First-principles data

When Fe6TiSi6 (No. 191) is calculated with r2SCAN meta-GGA, the ΔHf is -0.35 eV per atom. When Rh3Zr7 (No. 186) is calculated with r2SCAN meta-GGA, the imaginary part of the interband dielectric function at 3 eV is 15 and the imaginary part of the interband dielectric function at 5 eV is 9.3. We ran r2SCAN+rVV10 shifted to the HSE06 gap on C20H20Cl4CuN14 (No. 2) and found that its photon energy at which the direct absorption coefficient reaches 1 μm⁻¹ is 3.30 eV, its calculated energy difference ΔE (absorption onset minus band gap) is 0.43 eV, its photon energy at which the direct absorption coefficient reaches 10 μm⁻¹ is 4.76 eV, its absorption coefficient at 589 nm from direct transitions is 0.00 per μm and its ideal solar cell efficiency for a 0.5 μm thick absorber with direct absorption only is 1.9 %. When Ga2Ba3 (No. 176) is calculated with r2SCAN meta-GGA, the ΔHf is -0.34 eV per atom.